Computed values

PBEsol gives Cs2CdAsH in #11 a median of the optical transition energies of 3.345 eV.